Relaxed structures from a DFT study of Ga at the Σ7 (21-30)[0001] symmetric tilt grain boundary in hcp Ru

They can include metastable forms and reference structures, such as a clean host or a free molecule. Learned potentials proposed many of the starting structures, and made any amorphous part.

A periodic cell (GaRu107), relaxed in r2SCAN with the first 16 atoms held:
108
Lattice="4.2623 7.1544 0 -4.2623 7.1544 0 0 0 24.4834" pbc="T T T"
Ru 1.066 2.713 0.559
Ru -1.065 4.311 0.594
Ru 1.066 9.867 0.559
Ru -1.065 11.465 0.594
Ru -3.196 7.284 0.99
Ru 1.066 7.285 0.99
Ru -1.065 8.839 1.774
Ru 3.197 8.84 1.774
Ru 1.066 2.329 22.514
Ru 1.066 9.484 22.514
Ru -1.065 6.449 23.426
Ru 3.197 6.448 23.426
Ru 1.066 4.989 23.677
Ru 1.066 12.144 23.677
Ru -1.065 8.812 23.876
Ru 3.197 8.812 23.876
Ru 1.066 4.806 2.077
Ru 1.067 11.961 2.075
Ru -1.064 6.296 2.351
Ru 3.196 6.296 2.352
Ru 1.066 2.219 3.135
Ru 1.066 9.373 3.135
Ru -1.065 3.771 3.306
Ru -1.065 10.925 3.306
Ru -3.196 6.831 3.847
Ru 1.066 6.83 3.851
Ru -1.065 8.343 4.296
Ru 3.198 8.343 4.296
Ru 1.066 4.27 4.784
Ru 1.066 11.424 4.784
Ru -1.062 5.812 5.043
Ru 3.195 5.812 5.043
Ru -3.196 8.854 5.754
Ru 1.066 8.851 5.755
Ru -1.062 3.236 6.002
Ru -1.067 10.391 6.002
Ru -3.196 6.314 6.518
Ru 1.066 6.311 6.542
Ru -1.063 7.832 6.938
Ru 3.196 7.831 6.938
Ru 1.067 3.758 7.478
Ru 1.066 10.917 7.459
Ru -1.062 5.296 7.685
Ru -1.067 12.451 7.686
Ru 1.066 8.345 8.429
Ru -3.196 8.357 8.421
Ru -1.07 2.72 8.673
Ru -1.06 9.874 8.673
Ru -3.195 5.818 9.097
Ru 1.067 5.825 9.148
Ru -1.063 7.324 9.614
Ru 3.196 7.325 9.613
Ru 1.067 3.157 10.141
Ru 1.067 10.335 10.164
Ru -1.12 4.755 10.275
Ru -1.009 11.909 10.274
Ru -3.196 7.896 11.27
Ru 1.068 7.878 11.298
Ru -1.071 2.176 11.462
Ru -1.058 9.331 11.461
Ga 1.067 5.364 11.559
Ru -3.196 5.505 11.605
Ru 1.067 2.905 12.84
Ru -1.114 4.491 12.783
Ru -1.015 11.645 12.784
Ru 1.066 10.068 12.854
Ru -1.09 7.105 13.19
Ru 3.222 7.104 13.192
Ru 1.066 5.548 13.943
Ru -3.196 5.536 14.01
Ru -1.062 2.392 14.315
Ru -1.067 9.546 14.315
Ru -3.196 8.061 14.556
Ru 1.066 8.053 14.55
Ru -1.064 4.968 15.349
Ru -1.065 12.123 15.349
Ru 1.067 3.436 15.518
Ru 1.066 10.582 15.543
Ru -1.063 7.501 16.054
Ru 3.196 7.501 16.054
Ru -3.196 5.981 16.523
Ru 1.067 5.97 16.493
Ru -1.061 2.903 17.001
Ru -1.069 10.058 17.001
Ru -3.196 8.514 17.26
Ru 1.067 8.51 17.259
Ru -1.062 5.46 17.968
Ru 3.194 5.459 17.968
Ru 1.067 3.927 18.223
Ru 1.067 11.08 18.22
Ru -1.065 7.994 18.743
Ru 3.197 7.994 18.743
Ru 1.067 6.468 19.148
Ru -3.196 6.467 19.157
Ru -1.065 3.389 19.679
Ru -1.065 10.543 19.679
Ru 1.066 1.859 19.902
Ru 1.066 9.011 19.903
Ru -1.064 5.93 20.631
Ru 3.196 5.929 20.632
Ru 1.066 4.398 20.91
Ru 1.067 11.554 20.914
Ru -1.065 8.49 21.338
Ru 3.198 8.49 21.338
Ru -3.196 6.968 21.79
Ru 1.066 6.968 21.791
Ru -1.064 3.908 22.397
Ru -1.065 11.062 22.397

A periodic cell (GaRu107), relaxed in r2SCAN with the first 16 atoms held:
108
Lattice="4.2623 7.1544 0 -4.2623 7.1544 0 0 0 24.4834" pbc="T T T"
Ru 1.066 2.713 0.559
Ru -1.065 4.311 0.594
Ru 1.066 9.867 0.559
Ru -1.065 11.465 0.594
Ru -3.196 7.284 0.99
Ru 1.066 7.285 0.99
Ru -1.065 8.839 1.774
Ru 3.197 8.84 1.774
Ru 1.066 2.329 22.514
Ru 1.066 9.484 22.514
Ru -1.065 6.449 23.426
Ru 3.197 6.448 23.426
Ru 1.066 4.989 23.677
Ru 1.066 12.144 23.677
Ru -1.065 8.812 23.876
Ru 3.197 8.812 23.876
Ru 1.066 4.816 2.066
Ru 1.066 11.97 2.066
Ru -1.065 6.302 2.335
Ru 3.197 6.302 2.336
Ru 1.066 2.238 3.126
Ru 1.066 9.392 3.126
Ru -1.065 3.787 3.299
Ru -1.065 10.941 3.298
Ru -3.196 6.85 3.826
Ru 1.066 6.85 3.827
Ru -1.065 8.367 4.284
Ru 3.198 8.366 4.283
Ru 1.067 4.298 4.769
Ru 1.066 11.453 4.769
Ru -1.065 5.839 5.027
Ru 3.198 5.84 5.028
Ru -3.196 8.886 5.732
Ru 1.067 8.885 5.732
Ru -1.065 3.267 5.977
Ru -1.064 10.419 5.98
Ru -3.196 6.352 6.511
Ru 1.065 6.352 6.511
Ru -1.065 7.878 6.917
Ru 3.197 7.876 6.914
Ru 1.066 3.796 7.437
Ru 1.066 10.95 7.437
Ru -1.064 5.331 7.664
Ru -1.065 12.483 7.665
Ru -3.195 8.408 8.393
Ru 1.065 8.409 8.393
Ru -1.065 2.776 8.668
Ru -1.065 9.942 8.672
Ru -3.195 5.844 9.095
Ru 1.067 5.844 9.095
Ru -1.065 7.359 9.536
Ru 3.198 7.362 9.525
Ru 1.074 3.279 10.143
Ru 1.059 10.433 10.143
Ru -1.065 4.823 10.267
Ru -1.065 11.991 10.28
Ru -3.168 7.873 11.15
Ru 1.04 7.873 11.15
Ru -1.064 2.224 11.379
Ru -1.065 9.385 11.425
Ru -3.177 5.526 11.625
Ru 1.045 5.528 11.625
Ru 1.062 2.861 12.832
Ru -1.065 4.447 12.801
Ru 1.071 10.015 12.832
Ru -1.065 11.669 12.823
Ga 3.197 7.165 12.954
Ru -1.065 7.032 13.231
Ru -3.173 5.502 14.029
Ru 1.045 5.502 14.029
Ru -1.065 2.325 14.31
Ru -1.065 9.518 14.304
Ru -3.175 7.982 14.59
Ru 1.045 7.982 14.591
Ru -1.064 4.907 15.373
Ru -1.065 12.072 15.4
Ru 1.067 3.372 15.547
Ru 1.065 10.527 15.548
Ru -1.065 7.464 16.082
Ru 3.197 7.443 16.153
Ru -3.184 5.945 16.546
Ru 1.054 5.945 16.546
Ru -1.065 2.855 17.016
Ru -1.065 10.032 17.012
Ru -3.19 8.483 17.281
Ru 1.061 8.483 17.281
Ru -1.065 5.432 17.994
Ru 3.197 5.429 17.999
Ru 1.064 3.894 18.237
Ru 1.069 11.049 18.237
Ru -1.065 7.966 18.765
Ru 3.197 7.967 18.752
Ru -3.193 6.443 19.175
Ru 1.062 6.443 19.175
Ru -1.065 3.367 19.695
Ru -1.065 10.519 19.693
Ru 1.065 1.833 19.916
Ru 1.067 8.988 19.916
Ru -1.065 5.913 20.648
Ru 3.197 5.914 20.652
Ru 1.067 4.386 20.921
Ru 1.065 11.54 20.922
Ru -1.065 8.476 21.35
Ru 3.197 8.472 21.352
Ru -3.196 6.959 21.802
Ru 1.066 6.959 21.802
Ru -1.065 3.902 22.402
Ru -1.065 11.056 22.403

A periodic cell (GaRu107), relaxed in r2SCAN with the first 16 atoms held:
108
Lattice="4.2623 7.1544 0 -4.2623 7.1544 0 0 0 24.4834" pbc="T T T"
Ru 1.066 2.713 0.559
Ru -1.065 4.311 0.594
Ru 1.066 9.867 0.559
Ru -1.065 11.465 0.594
Ru -3.196 7.284 0.99
Ru 1.066 7.285 0.99
Ru -1.065 8.839 1.774
Ru 3.197 8.84 1.774
Ru 1.066 2.329 22.514
Ru 1.066 9.484 22.514
Ru -1.065 6.449 23.426
Ru 3.197 6.448 23.426
Ru 1.066 4.989 23.677
Ru 1.066 12.144 23.677
Ru -1.065 8.812 23.876
Ru 3.197 8.812 23.876
Ru 1.066 4.807 2.074
Ru 1.066 11.962 2.072
Ru -1.064 6.295 2.342
Ru 3.195 6.295 2.342
Ru 1.066 2.218 3.132
Ru 1.066 9.372 3.131
Ru -1.066 3.769 3.302
Ru -1.065 10.923 3.301
Ru -3.196 6.829 3.833
Ru 1.066 6.83 3.84
Ru -1.065 8.343 4.292
Ru 3.197 8.343 4.292
Ru 1.066 4.272 4.771
Ru 1.066 11.426 4.771
Ru -1.063 5.812 5.032
Ru 3.196 5.812 5.032
Ru 1.066 8.85 5.748
Ru -3.196 8.849 5.752
Ru -1.069 3.235 5.991
Ru -1.061 10.39 5.991
Ru -3.196 6.318 6.509
Ru 1.065 6.318 6.521
Ru -1.06 7.831 6.932
Ru 3.192 7.831 6.932
Ru 1.066 3.758 7.445
Ru 1.066 10.919 7.459
Ru -1.067 5.286 7.664
Ru -1.063 12.44 7.664
Ru -3.196 8.359 8.378
Ru 1.066 8.353 8.426
Ru -1.067 2.726 8.675
Ru -1.063 9.88 8.675
Ru -3.196 5.816 9.082
Ru 1.066 5.784 9.104
Ru -1.056 7.325 9.645
Ru 3.188 7.325 9.645
Ru 1.066 3.249 10.123
Ru 1.066 10.387 10.142
Ru -1.06 4.769 10.252
Ru -1.071 11.924 10.252
Ru 1.067 7.94 11.287
Ga -3.196 7.991 11.308
Ru -1.095 2.251 11.446
Ru -1.036 9.405 11.448
Ru -3.198 5.528 11.577
Ru 1.065 5.521 11.606
Ru -1.073 4.527 12.809
Ru 1.066 10.106 12.846
Ru -1.059 11.681 12.808
Ru 1.066 2.989 12.879
Ru -1.036 7.088 13.179
Ru 3.167 7.088 13.179
Ru 1.066 5.519 14.007
Ru -3.196 5.563 13.995
Ru -1.065 2.409 14.306
Ru -1.066 9.563 14.305
Ru -3.197 8.074 14.586
Ru 1.065 8.074 14.56
Ru -1.071 4.967 15.376
Ru -1.06 12.122 15.376
Ru 1.065 10.59 15.538
Ru 1.065 3.429 15.557
Ru -1.061 7.512 16.064
Ru 3.194 7.512 16.064
Ru -3.196 5.993 16.526
Ru 1.066 5.993 16.522
Ru -1.069 2.907 17.016
Ru -1.061 10.062 17.016
Ru -3.196 8.517 17.267
Ru 1.066 8.517 17.267
Ru -1.065 5.467 17.982
Ru 3.196 5.467 17.982
Ru 1.066 3.933 18.234
Ru 1.066 11.088 18.232
Ru -1.065 7.997 18.749
Ru 3.196 7.997 18.75
Ru -3.196 6.47 19.166
Ru 1.066 6.471 19.167
Ru -1.066 3.393 19.685
Ru -1.065 10.548 19.685
Ru 1.066 1.862 19.907
Ru 1.066 9.017 19.907
Ru -1.066 5.931 20.644
Ru 3.197 5.931 20.644
Ru 1.066 4.402 20.919
Ru 1.066 11.557 20.919
Ru -1.064 8.493 21.342
Ru 3.197 8.492 21.342
Ru -3.196 6.971 21.796
Ru 1.066 6.971 21.796
Ru -1.065 3.908 22.401
Ru -1.065 11.062 22.401

A periodic cell (GaRu107), relaxed in r2SCAN with the first 16 atoms held:
108
Lattice="4.2623 7.1544 0 -4.2623 7.1544 0 0 0 24.4834" pbc="T T T"
Ru 1.066 2.713 0.559
Ru -1.065 4.311 0.594
Ru 1.066 9.867 0.559
Ru -1.065 11.465 0.594
Ru -3.196 7.284 0.99
Ru 1.066 7.285 0.99
Ru -1.065 8.839 1.774
Ru 3.197 8.84 1.774
Ru 1.066 2.329 22.514
Ru 1.066 9.484 22.514
Ru -1.065 6.449 23.426
Ru 3.197 6.448 23.426
Ru 1.066 4.989 23.677
Ru 1.066 12.144 23.677
Ru -1.065 8.812 23.876
Ru 3.197 8.812 23.876
Ru 1.067 4.812 2.073
Ru 1.066 11.967 2.073
Ru -1.065 6.302 2.344
Ru 3.197 6.301 2.343
Ru 1.066 2.236 3.132
Ru 1.066 9.39 3.133
Ru -1.065 3.783 3.306
Ru -1.065 10.937 3.309
Ru -3.197 6.847 3.839
Ru 1.067 6.847 3.839
Ru -1.064 8.366 4.293
Ru 3.198 8.365 4.293
Ru 1.066 4.295 4.781
Ru 1.067 11.449 4.782
Ru -1.064 5.839 5.04
Ru 3.197 5.837 5.044
Ru -3.196 8.881 5.746
Ru 1.066 8.881 5.746
Ru -1.065 3.262 5.995
Ru -1.065 10.419 5.995
Ru -3.198 6.347 6.527
Ru 1.067 6.346 6.527
Ru -1.065 7.872 6.933
Ru 3.197 7.872 6.933
Ru 1.067 3.794 7.453
Ru 1.065 10.949 7.454
Ru -1.065 5.324 7.676
Ru -1.065 12.476 7.701
Ru -3.198 8.402 8.409
Ru 1.068 8.403 8.409
Ru -1.065 2.775 8.688
Ru -1.065 9.932 8.699
Ru -3.205 5.846 9.115
Ru 1.076 5.846 9.115
Ru -1.065 7.364 9.575
Ru 3.197 7.371 9.574
Ru 1.057 3.269 10.171
Ru 1.075 10.423 10.171
Ru -1.065 4.846 10.267
Ru -1.065 11.974 10.321
Ru -3.193 7.891 11.196
Ru 1.065 7.891 11.196
Ru -1.065 2.19 11.418
Ru -1.065 9.335 11.395
Ru -3.151 5.498 11.632
Ru 1.022 5.498 11.632
Ru 1.029 2.875 12.836
Ru -1.065 4.463 12.812
Ru 1.104 10.029 12.836
Ga -1.065 11.609 12.82
Ru -1.065 7.081 13.159
Ru 3.197 7.099 13.159
Ru -3.145 5.493 14.013
Ru 1.015 5.493 14.013
Ru -1.065 2.324 14.322
Ru -1.065 9.491 14.349
Ru -3.197 8.013 14.552
Ru 1.066 8.013 14.552
Ru -1.065 12.075 15.343
Ru -1.065 4.931 15.391
Ru 1.058 3.387 15.531
Ru 1.074 10.541 15.53
Ru -1.065 7.478 16.048
Ru 3.197 7.465 16.047
Ru -3.198 5.951 16.528
Ru 1.069 5.951 16.528
Ru -1.065 2.87 17.005
Ru -1.065 10.024 16.992
Ru -3.201 8.481 17.265
Ru 1.072 8.481 17.266
Ru -1.065 5.432 17.985
Ru 3.197 5.433 17.962
Ru 1.068 3.9 18.224
Ru 1.065 11.055 18.224
Ru -1.065 7.967 18.747
Ru 3.197 7.968 18.75
Ru -3.197 6.447 19.158
Ru 1.067 6.447 19.157
Ru -1.065 3.368 19.683
Ru -1.065 10.526 19.685
Ru 1.067 1.836 19.906
Ru 1.065 8.991 19.906
Ru -1.065 5.917 20.637
Ru 3.197 5.914 20.63
Ru 1.065 4.388 20.913
Ru 1.067 11.542 20.913
Ru -1.065 8.478 21.342
Ru 3.198 8.478 21.342
Ru -3.198 6.959 21.791
Ru 1.068 6.958 21.792
Ru -1.065 3.904 22.399
Ru -1.065 11.058 22.396

A periodic cell (GaRu107), relaxed in r2SCAN with the first 16 atoms held:
108
Lattice="4.2623 7.1544 0 -4.2623 7.1544 0 0 0 24.4834" pbc="T T T"
Ru 1.066 2.713 0.559
Ru -1.065 4.311 0.594
Ru 1.066 9.867 0.559
Ru -1.065 11.465 0.594
Ru -3.196 7.284 0.99
Ru 1.066 7.285 0.99
Ru -1.065 8.839 1.774
Ru 3.197 8.84 1.774
Ru 1.066 2.329 22.514
Ru 1.066 9.484 22.514
Ru -1.065 6.449 23.426
Ru 3.197 6.448 23.426
Ru 1.066 4.989 23.677
Ru 1.066 12.144 23.677
Ru -1.065 8.812 23.876
Ru 3.197 8.812 23.876
Ru 1.066 4.814 2.074
Ru 1.067 11.969 2.073
Ru -1.065 6.302 2.344
Ru 3.197 6.302 2.344
Ru 1.066 2.239 3.135
Ru 1.066 9.393 3.135
Ru -1.065 3.786 3.308
Ru -1.065 10.941 3.308
Ru -3.196 6.849 3.839
Ru 1.066 6.851 3.838
Ru -1.065 8.368 4.296
Ru 3.198 8.368 4.295
Ru 1.066 4.298 4.784
Ru 1.067 11.453 4.782
Ru -1.063 5.841 5.046
Ru 3.197 5.841 5.046
Ru 1.066 8.884 5.749
Ru -3.196 8.886 5.75
Ru -1.065 3.266 5.997
Ru -1.064 10.421 5.997
Ru -3.196 6.354 6.527
Ru 1.066 6.354 6.535
Ru -1.064 7.878 6.939
Ru 3.197 7.878 6.939
Ru 1.066 3.802 7.452
Ru 1.066 10.955 7.456
Ru -1.063 5.33 7.685
Ru -1.066 12.485 7.686
Ru -3.196 8.412 8.42
Ru 1.066 8.405 8.421
Ru -1.061 2.786 8.688
Ru -1.068 9.94 8.689
Ru 1.067 5.838 9.136
Ru -3.195 5.85 9.116
Ru -1.066 7.37 9.586
Ru 3.2 7.37 9.586
Ru 1.067 3.293 10.175
Ru 1.067 10.442 10.155
Ru -1.064 4.843 10.294
Ru -1.065 11.997 10.294
Ru -3.195 7.942 11.224
Ru 1.067 7.899 11.188
Ru -1.062 2.22 11.431
Ru -1.067 9.375 11.43
Ru -3.197 5.532 11.631
Ru 1.067 5.525 11.672
Ru 1.067 2.91 12.84
Ru -1.111 4.48 12.831
Ru 1.066 10.051 12.819
Ru -1.019 11.635 12.832
Ru -1.158 7.092 13.132
Ru 3.288 7.093 13.13
Ru -3.196 5.501 14.015
Ga 1.066 5.516 14.067
Ru -1.072 2.355 14.297
Ru -1.058 9.509 14.297
Ru -3.197 8.048 14.545
Ru 1.066 8.026 14.533
Ru -1.104 4.896 15.373
Ru -1.027 12.051 15.372
Ru 1.065 10.501 15.544
Ru 1.066 3.321 15.56
Ru -1.06 7.456 16.041
Ru 3.192 7.456 16.041
Ru -3.196 5.956 16.535
Ru 1.067 5.954 16.522
Ru -1.066 2.859 17.015
Ru -1.064 10.013 17.014
Ru -3.196 8.482 17.247
Ru 1.066 8.465 17.25
Ru -1.065 5.434 17.977
Ru 3.197 5.434 17.977
Ru 1.066 3.896 18.211
Ru 1.067 11.054 18.221
Ru -1.067 7.96 18.746
Ru 3.198 7.961 18.745
Ru -3.196 6.438 19.167
Ru 1.066 6.434 19.15
Ru -1.064 3.366 19.679
Ru -1.066 10.52 19.679
Ru 1.066 1.831 19.907
Ru 1.066 8.986 19.902
Ru -1.064 5.91 20.639
Ru 3.195 5.91 20.639
Ru 1.066 4.383 20.915
Ru 1.066 11.536 20.914
Ru -1.064 8.473 21.341
Ru 3.197 8.473 21.341
Ru -3.196 6.958 21.79
Ru 1.066 6.957 21.788
Ru -1.065 3.902 22.402
Ru -1.065 11.057 22.402

A periodic cell (GaRu107), relaxed in r2SCAN with the first 16 atoms held:
108
Lattice="4.2623 7.1544 0 -4.2623 7.1544 0 0 0 24.4834" pbc="T T T"
Ru 1.066 2.713 0.559
Ru -1.065 4.311 0.594
Ru 1.066 9.867 0.559
Ru -1.065 11.465 0.594
Ru -3.196 7.284 0.99
Ru 1.066 7.285 0.99
Ru -1.065 8.839 1.774
Ru 3.197 8.84 1.774
Ru 1.066 2.329 22.514
Ru 1.066 9.484 22.514
Ru -1.065 6.449 23.426
Ru 3.197 6.448 23.426
Ru 1.066 4.989 23.677
Ru 1.066 12.144 23.677
Ru -1.065 8.812 23.876
Ru 3.197 8.812 23.876
Ru 1.065 4.809 2.067
Ru 1.067 11.964 2.067
Ru -1.065 6.297 2.335
Ru 3.197 6.296 2.34
Ru 1.067 2.221 3.127
Ru 1.065 9.375 3.128
Ru -1.066 3.772 3.297
Ru -1.065 10.929 3.294
Ru -3.199 6.833 3.832
Ru 1.07 6.833 3.832
Ru -1.065 8.346 4.301
Ru 3.198 8.347 4.287
Ru 1.069 4.276 4.773
Ru 1.063 11.431 4.773
Ru -1.065 5.818 5.025
Ru 3.197 5.821 5.034
Ru -3.2 8.864 5.741
Ru 1.069 8.864 5.74
Ru -1.065 3.255 6.003
Ru -1.065 10.391 5.996
Ru -3.203 6.322 6.51
Ru 1.073 6.322 6.509
Ru -1.065 7.83 6.874
Ru 3.197 7.844 6.919
Ru 1.065 3.768 7.448
Ru 1.066 10.923 7.447
Ru -1.065 5.294 7.647
Ru -1.065 12.437 7.668
Ru -3.215 8.356 8.404
Ru 1.085 8.356 8.405
Ru -1.065 2.74 8.675
Ru -1.065 9.904 8.673
Ru -3.223 5.83 9.094
Ru 1.093 5.83 9.094
Ru 3.197 7.347 9.587
Ga -1.065 7.362 9.712
Ru 1.075 3.222 10.155
Ru -1.065 4.766 10.239
Ru 1.058 10.377 10.155
Ru -1.065 11.959 10.281
Ru -3.256 7.897 11.257
Ru 1.125 7.897 11.257
Ru -1.065 2.232 11.44
Ru -1.066 9.353 11.46
Ru -3.168 5.506 11.615
Ru 1.036 5.506 11.615
Ru 1.07 2.901 12.849
Ru -1.065 4.49 12.809
Ru 1.063 10.055 12.849
Ru -1.065 11.635 12.792
Ru -1.065 7.06 13.254
Ru 3.197 7.062 13.256
Ru -3.203 5.504 14.011
Ru 1.072 5.504 14.011
Ru -1.065 2.391 14.32
Ru -1.065 9.534 14.319
Ru -3.202 8.045 14.581
Ru 1.072 8.045 14.581
Ru -1.065 4.951 15.373
Ru -1.065 12.11 15.371
Ru 1.067 3.41 15.551
Ru 1.064 10.564 15.551
Ru -1.065 7.495 16.07
Ru 3.197 7.496 16.077
Ru -3.195 5.975 16.529
Ru 1.065 5.975 16.529
Ru -1.065 2.89 17.021
Ru -1.065 10.045 17.02
Ru -3.195 8.502 17.278
Ru 1.065 8.502 17.278
Ru -1.065 5.453 17.986
Ru 3.197 5.454 17.983
Ru 1.066 3.919 18.234
Ru 1.066 11.074 18.234
Ru -1.065 7.985 18.757
Ru 3.197 7.987 18.758
Ru -3.196 6.461 19.168
Ru 1.066 6.461 19.168
Ru -1.065 3.385 19.689
Ru -1.066 10.539 19.689
Ru 1.066 1.853 19.912
Ru 1.066 9.008 19.913
Ru -1.065 5.925 20.644
Ru 3.197 5.924 20.644
Ru 1.066 4.396 20.921
Ru 1.066 11.551 20.92
Ru -1.065 8.486 21.348
Ru 3.197 8.485 21.347
Ru -3.197 6.966 21.798
Ru 1.066 6.966 21.798
Ru -1.065 3.905 22.402
Ru -1.065 11.059 22.402

A slab (GaRu107, net moment 3.7 μB), relaxed in r2SCAN with the first 16 atoms held:
108
Lattice="4.2623 7.1544 0 -4.2623 7.1544 0 0 0 36.46" pbc="T T F"
Ru 1.067 2.347 16.278
Ru 1.067 9.502 16.278
Ru -1.064 6.462 17.182
Ru 3.198 6.462 17.182
Ru 1.067 4.999 17.436
Ru 1.067 12.153 17.436
Ru -1.064 8.826 17.639
Ru 3.198 8.826 17.639
Ru 1.067 2.718 18.807
Ru -1.064 4.32 18.838
Ru 1.067 9.873 18.807
Ru -1.064 11.473 18.838
Ru -3.195 7.293 19.244
Ru 1.067 7.293 19.244
Ru -1.064 8.841 20.022
Ru 3.198 8.842 20.022
Ru -1.082 4.431 6.521
Ru -1.047 11.585 6.521
Ga 1.067 2.928 6.724
Ru 1.067 10.008 6.757
Ru -1.058 6.919 7.327
Ru 3.192 6.919 7.327
Ru -3.195 5.443 7.568
Ru 1.067 5.466 7.608
Ru -1.063 2.345 8.124
Ru -1.066 9.5 8.124
Ru -3.195 7.994 8.421
Ru 1.067 7.987 8.422
Ru -1.076 4.938 9.038
Ru -1.053 12.092 9.038
Ru 1.067 10.555 9.31
Ru 1.067 3.431 9.375
Ru -1.063 7.466 9.9
Ru 3.197 7.465 9.9
Ru 1.067 5.95 10.219
Ru -3.195 5.964 10.212
Ru -1.07 2.873 10.794
Ru -1.058 10.027 10.794
Ru -3.195 8.497 11.051
Ru 1.067 8.496 11.067
Ru -1.068 5.44 11.723
Ru 3.202 5.44 11.723
Ru 1.067 3.903 11.985
Ru 1.067 11.059 11.988
Ru -1.066 7.978 12.537
Ru 3.2 7.978 12.537
Ru -3.195 6.451 12.916
Ru 1.067 6.455 12.917
Ru -1.065 3.384 13.45
Ru -1.064 10.538 13.45
Ru 1.067 1.852 13.684
Ru 1.067 9.004 13.683
Ru -1.065 5.926 14.391
Ru 3.199 5.926 14.391
Ru 1.067 4.4 14.678
Ru 1.067 11.558 14.683
Ru -1.065 8.486 15.119
Ru 3.199 8.486 15.119
Ru -3.195 6.97 15.553
Ru 1.067 6.969 15.553
Ru -1.064 3.915 16.165
Ru -1.064 11.069 16.165
Ru 1.067 4.815 20.315
Ru 1.067 11.969 20.315
Ru -1.064 6.302 20.596
Ru 3.198 6.302 20.596
Ru 1.067 2.236 21.374
Ru 1.067 9.39 21.374
Ru -1.064 3.785 21.546
Ru -1.064 10.939 21.546
Ru -3.195 6.845 22.091
Ru 1.067 6.845 22.091
Ru -1.064 8.362 22.531
Ru 3.198 8.362 22.53
Ru 1.067 4.296 23.026
Ru 1.067 11.45 23.026
Ru -1.064 5.835 23.304
Ru 3.198 5.835 23.304
Ru -3.196 8.877 23.977
Ru 1.067 8.877 23.977
Ru -1.064 3.266 24.227
Ru -1.064 10.42 24.227
Ru -3.195 6.339 24.779
Ru 1.067 6.338 24.779
Ru -1.064 7.86 25.15
Ru 3.198 7.86 25.15
Ru 1.067 3.783 25.695
Ru 1.067 10.938 25.695
Ru -1.064 5.309 25.961
Ru -1.064 12.463 25.961
Ru -3.195 8.409 26.614
Ru 1.067 8.409 26.614
Ru -1.064 2.785 26.908
Ru -1.064 9.939 26.908
Ru -3.195 5.826 27.437
Ru 1.067 5.826 27.437
Ru -1.064 7.34 27.794
Ru 3.198 7.34 27.794
Ru 1.067 3.287 28.35
Ru 1.067 10.441 28.35
Ru -1.064 4.813 28.642
Ru -1.064 11.967 28.642
Ru -3.196 7.732 29.193
Ru 1.067 7.731 29.193
Ru -1.064 2.219 29.443
Ru -1.064 9.374 29.443
Ru -3.196 5.501 29.958
Ru 1.067 5.501 29.958

A slab (GaRu107, net moment 4 μB), relaxed in r2SCAN with the first 16 atoms held:
108
Lattice="4.2623 7.1544 0 -4.2623 7.1544 0 0 0 36.46" pbc="T T F"
Ru 1.067 2.347 16.278
Ru 1.067 9.502 16.278
Ru -1.064 6.462 17.182
Ru 3.198 6.462 17.182
Ru 1.067 4.999 17.436
Ru 1.067 12.153 17.436
Ru -1.064 8.826 17.639
Ru 3.198 8.826 17.639
Ru 1.067 2.718 18.807
Ru -1.064 4.32 18.838
Ru 1.067 9.873 18.807
Ru -1.064 11.473 18.838
Ru -3.195 7.293 19.244
Ru 1.067 7.293 19.244
Ru -1.064 8.841 20.022
Ru 3.198 8.842 20.022
Ru -1.064 4.469 6.495
Ga -1.064 11.544 6.465
Ru 1.044 2.896 6.763
Ru 1.09 10.05 6.763
Ru -1.064 6.936 7.324
Ru 3.198 6.952 7.315
Ru -3.198 5.419 7.576
Ru 1.07 5.419 7.576
Ru -1.064 2.322 8.142
Ru -1.064 9.489 8.172
Ru -3.186 8.013 8.433
Ru 1.058 8.013 8.433
Ru -1.064 4.937 9.023
Ru -1.064 12.079 9.089
Ru 1.054 3.405 9.311
Ru 1.08 10.559 9.311
Ru -1.064 7.478 9.892
Ru 3.198 7.46 9.879
Ru -3.193 5.947 10.209
Ru 1.065 5.947 10.209
Ru -1.064 2.882 10.801
Ru -1.064 10.024 10.794
Ru -3.2 8.492 11.068
Ru 1.072 8.492 11.068
Ru -1.064 5.437 11.718
Ru 3.198 5.441 11.708
Ru 1.067 3.906 11.992
Ru 1.067 11.061 11.992
Ru -1.064 7.975 12.54
Ru 3.198 7.979 12.542
Ru -3.199 6.456 12.91
Ru 1.07 6.456 12.91
Ru -1.064 3.384 13.448
Ru -1.064 10.542 13.455
Ru 1.068 1.853 13.683
Ru 1.066 9.007 13.683
Ru -1.064 5.93 14.388
Ru 3.198 5.927 14.385
Ru 1.066 4.404 14.682
Ru 1.068 11.559 14.682
Ru -1.064 8.49 15.116
Ru 3.198 8.492 15.114
Ru -3.196 6.97 15.549
Ru 1.068 6.97 15.549
Ru -1.064 3.916 16.168
Ru -1.064 11.071 16.165
Ru 1.067 4.814 20.316
Ru 1.067 11.969 20.316
Ru -1.064 6.302 20.596
Ru 3.198 6.302 20.596
Ru 1.067 2.236 21.374
Ru 1.067 9.39 21.374
Ru -1.064 3.785 21.547
Ru -1.064 10.939 21.547
Ru -3.195 6.845 22.091
Ru 1.067 6.845 22.091
Ru -1.064 8.362 22.531
Ru 3.198 8.363 22.53
Ru 1.067 4.296 23.026
Ru 1.067 11.45 23.026
Ru -1.064 5.835 23.304
Ru 3.198 5.835 23.304
Ru -3.195 8.877 23.977
Ru 1.067 8.877 23.977
Ru -1.064 3.266 24.227
Ru -1.064 10.42 24.227
Ru -3.196 6.339 24.779
Ru 1.067 6.338 24.779
Ru -1.064 7.86 25.15
Ru 3.198 7.86 25.15
Ru 1.067 3.784 25.695
Ru 1.067 10.938 25.695
Ru -1.064 5.309 25.961
Ru -1.064 12.463 25.961
Ru -3.195 8.409 26.614
Ru 1.067 8.409 26.614
Ru -1.064 2.785 26.908
Ru -1.064 9.939 26.908
Ru -3.196 5.826 27.437
Ru 1.067 5.826 27.437
Ru -1.064 7.34 27.794
Ru 3.198 7.34 27.794
Ru 1.067 3.287 28.35
Ru 1.067 10.441 28.35
Ru -1.064 4.813 28.642
Ru -1.064 11.968 28.643
Ru -3.195 7.731 29.194
Ru 1.067 7.732 29.193
Ru -1.064 2.219 29.443
Ru -1.065 9.374 29.443
Ru -3.194 5.502 29.959
Ru 1.065 5.501 29.959
